First-principles data

C$_{18}$H$_{14}$F$_6$N$_2$ [P2$_1$/c, #14] by r2SCAN+rVV10 → Bader volume averaged over C sites 9.4 Å³, Bader volume averaged over H sites 6.6 Å³, Bader volume averaged over N sites 14.7 Å³, Bader volume averaged over F sites 15.4 Å³